amorphous In-Ga-Zn-O (In:Ga:Zn = 1:3:6), O atom (bonded to 1 Ga and 2 Zn; to 1 Ga and 3 Zn without the defect; 2.98 Å from the defect) at interstitial H (charge +1; as a hydroxyl; nearest metals Zn at 2.4 Å, Ga at 2.5 Å, Zn at 2.6 Å, Zn at 2.8 Å and Zn at 2.9 Å) by LAK on r2SCAN geometries (remark: such values missed their lab check; a learned potential made the glass) -> oxygen-17 quadrupolar coupling C_Q 3.55 MHz
a-InZnO (In:Zn = 5:1), O atom (bonded to 4 In; 2.75 Å from the defect) at interstitial H (charge -1; as H on metal; nearest metals In at 1.8 Å, In at 2.6 Å, In at 2.7 Å, In at 3.0 Å and In at 3.1 Å) by HSE06 on r2SCAN geometries (remark: such values missed their lab check; a learned potential made the glass; usually not the lowest form at this charge) -> oxygen-17 quadrupolar coupling C_Q 3.92 MHz
amorphous In-Ga-Zn-O (In:Ga:Zn = 2:2:1), O atom (bonded to 2 In and 1 Ga at 1.84 to 2.17 Å), defect-free, melt-quenched sample 4 by DFT (r2SCAN) (remark: such values missed their lab check; a learned potential made the glass) -> oxygen-17 quadrupolar coupling C_Q 4.38 MHz, asymmetry parameter of the nuclear quadrupole interaction 0.36
a-InZnO (In:Zn = 2:1), O atom (bonded to 4 In; 3.84 Å from the defect) at an O vacancy (charge +2; the missing O was bonded to 3 In and 1 Zn; nearest metals Zn at 1.9 Å, In at 2.3 Å, In at 2.6 Å, In at 2.7 Å and In at 3.2 Å) by LAK on r2SCAN geometries (remark: such values missed their lab check; a learned potential made the glass) -> oxygen-17 quadrupolar coupling C_Q -1.60 MHz
a-InGaO (In:Ga = 1:1), O atom (bonded to 1 In and 2 Ga; 3.74 Å from the defect) at interstitial H (charge +1; as a hydroxyl; nearest metals Ga at 2.4 Å, In at 2.6 Å, In at 2.6 Å, In at 2.9 Å and In at 3.2 Å) by DFT (r2SCAN) (remark: such values missed their lab check; a learned potential made the glass) -> oxygen-17 quadrupolar coupling C_Q 3.40 MHz, asymmetry parameter of the nuclear quadrupole interaction 0.80
a-GaZnO (Ga:Zn = 1:1), O atom (bonded to 1 Ga and 2 Zn at 1.80 to 1.93 Å) (the higher in coupling of 2 such), defect-free, melt-quenched sample 1 by DFT (r2SCAN) (remark: such values missed their lab check; a learned potential made the glass) -> oxygen-17 quadrupolar coupling C_Q 5.72 MHz, asymmetry parameter of the nuclear quadrupole interaction 0.19
amorphous In-Ga-Zn-O (In:Ga:Zn = 1:3:2), O atom (bonded to 1 In, 1 Ga and 2 Zn; 2.01 Å from the defect) at interstitial H (charge +1; as a hydroxyl; nearest metals Zn at 2.4 Å, Zn at 2.5 Å, In at 2.6 Å, Ga at 2.6 Å and In at 2.7 Å) by LAK on r2SCAN geometries (remark: such values missed their lab check; a learned potential made the glass) -> oxygen-17 quadrupolar coupling C_Q 2.51 MHz
a-InZnO (In:Zn = 1:1), O atom (bonded to 1 In and 3 Zn; 3.24 Å from the defect) at interstitial H (charge -1; as a hydroxyl; nearest metals Zn at 2.2 Å, Zn at 2.4 Å, In at 2.6 Å, In at 2.6 Å and In at 2.7 Å) by DFT (r2SCAN) (remark: such values missed their lab check; a learned potential made the glass; metals trap two of the electrons, and in HSE06 such forms are almost never as stable as charge +1; includes a lasting rearrangement of the glass) -> oxygen-17 quadrupolar coupling C_Q 2.37 MHz, asymmetry parameter of the nuclear quadrupole interaction 0.74
amorphous In-Ga-Zn-O (In:Ga:Zn = 4:2:3), O atom (neighbours Ga at 1.87 Å (which has 4 O), Ga at 1.90 Å (4 O), Zn at 2.10 Å (4 O), In at 2.38 Å (5 O); 2.35 Å from the defect) at interstitial H (charge -1; as H on metal; nearest metals In at 1.9 Å, In at 1.9 Å, Ga at 2.8 Å, Ga at 2.9 Å and In at 3.2 Å) by LAK on r2SCAN geometries (remark: such values missed their lab check; a learned potential made the glass; usually not the lowest form at this charge) -> oxygen-17 quadrupolar coupling C_Q -3.98 MHz, asymmetry parameter of the nuclear quadrupole interaction 0.68
amorphous In-Ga-Zn oxide (In:Ga:Zn = 1:1:2), O atom (bonded to 2 Ga and 1 Zn at 1.82 to 1.99 Å), defect-free, quenched sample 2 by HSE06 on r2SCAN geometries (remark: such values missed their lab check; a learned potential made the glass) -> oxygen-17 quadrupolar coupling C_Q 5.77 MHz
amorphous In-Ga-Zn-O (In:Ga:Zn = 10:1:1), O atom (bonded to 4 In at 2.10 to 2.30 Å), defect-free, melt-quenched sample 3 by r2SCAN with semicore states (remark: such values missed their lab check; a learned potential made the glass) -> oxygen-17 quadrupolar coupling C_Q 2.55 MHz
melt-quenched amorphous InGaZnO4 (quench rate 270 K/ps), O atom (bonded to 2 In and 1 Ga; to 3 In and 1 Ga without the defect; 2.30 Å from the defect) at an O vacancy (charge +2; the missing O was bonded to 2 In, 1 Ga and 1 Zn; nearest metals In at 2.3 Å, Zn at 2.5 Å, In at 3.0 Å, Ga at 3.3 Å and Ga at 3.4 Å) by DFT (r2SCAN) (remark: such values missed their lab check; a learned potential made the glass; includes a lasting rearrangement of the glass) -> oxygen-17 quadrupolar coupling C_Q -4.34 MHz, asymmetry parameter of the nuclear quadrupole interaction 0.86